compound & theory & segregation free energy at grain boundaries (ΔF_seg) [eV] & strongest segregation energy [eV] & lattice volume expansion per solute atom [Å3] \\
\hline
B in the Cu matrix (T = 400 K) & r2SCAN meta-GGA & -1.52 & -1.69 & 10.3 \\
Re in the Ni matrix (T = 600 K) & r2SCAN meta-GGA & -0.080 & -0.128 & 4.38 \\
Bi in the Ag matrix (T = 450 K) & r2SCAN meta-GGA & -0.388 & -0.623 & 12.8 \\
Sb in Cu at 400 K & r2SCAN meta-GGA & -0.739 & -1.09 & 11.6 \\
Pb in Cu at 450 K & r2SCAN meta-GGA & -0.906 & -1.33 & 14.3 \\